Compound  Space group  Case  Functional  Remark  Result
CdCl2OPb  P2_1/c  (001) slab, 8.9-Å-thick slab  GGA-PBEsol  -  electron affinity 4.21 eV
C2OSZr4  C2/m  -  r²SCAN  -  density of states within about 0.4 eV of the Fermi level 0.284 states/eV per atom
Cu4In4TeSe3S4  P1  -  GGA-PBEsol  -  density 5.462 g/cm³; mean distance to the nearest neighbour 2.369 Å; lattice constant a 6.937 Å; lattice constant b 6.944 Å; lattice constant c 8.055 Å; mean distance from Se to its 4 nearest neighbours 2.502 Å
Rh-Pt compound Rh2Pt7  P-31m  nickel at the platinum position (next to 6 Pt and 6 Rh), 1 out of 21  GGA-PBEsol  doubtful: the cells may be in different spin or electronic states, so their differences needn't come from the stated change  substitution energy 0.06 eV
Nb-V-Cr-Co compound Nb3VCr2Co2  I4mm  -  DFT-LDA  doubtful: it includes the strain energy of another functional's geometry  energy of mixing from V2CrCo and Nb2CrCo in the P4/mmm structure 24.33 meV/atom
OSrTeZn  Cmc2_1  (100) slab, 8.5-Å-thick slab  HISS  -  electron affinity 2.09 eV
Pb4S3Se  P2_1/m  (001) slab, 11.9-Å-thick slab  r²SCAN  -  surface energy 0.17 J/m2
InAl7PAs7  Cm  neutral As vacancy (site 4 of 5), 32-atom cell  r²SCAN  doubtful: the moment doesn't fit the electron count, so bands are partly filled on this k-mesh  net spin moment of the cell 0.889 μB; largest spin moment on one atom 0.099 μB
Zn2ZrF8 (zinc zirconium fluoride)  C2/m  (100) slab, 9.4-Å-thick slab  PET-MAD-S 1.6 (machine-learned potential)  -  surface energy 0.35 J/m2
Ag4AuCuTe8V2  I-4m2  -  HSE  -  median energy of the optical transitions 4.023 eV
GeTiSe3  R-3  sheet, 2 layers  r2SCAN+rVV10  doubtful: the cells may differ in a second way, such as a distortion that only some of them made, so their differences needn't come from the stated change  cleavage energy 0.21 J/m2
Ni-Pt-Cu compound Ni7PtCu  Fmm2  -  PBEsol+DMFT  -  largest lasting moment of a d shell in the paramagnet 0.351 μB; largest instantaneous moment of a d shell 1.043 μB; mass enhancement of the quasiparticles 2.226
PSe4Y  P-1  atomically thin sheet, thickness of 2 layers  r2SCAN+D3(BJ)  -  mean distance to the nearest neighbour 2.305 Å; height between the outermost atoms 12.62 Å; mean spacing of the layers 7.120 Å
NaAgC2 (sodium silver carbide)  P4/mmm  -  GGA-PBEsol  -  volume 18.0 Å³/atom
Nb3Ga2C (niobium gallium carbide)  P4_132  (001) slab, 8.8-Å-thick slab  r2SCAN+D3(BJ)  -  surface energy 3.00 J/m2
InAlP2 (indium aluminum phosphide)  I-42d  -  HSE  -  lattice constant a 5.683 Å; lattice constant c 11.31 Å; density 3.704 g/cm³; mean distance to the nearest neighbour 2.416 Å; shortest distance between two atoms 2.372 Å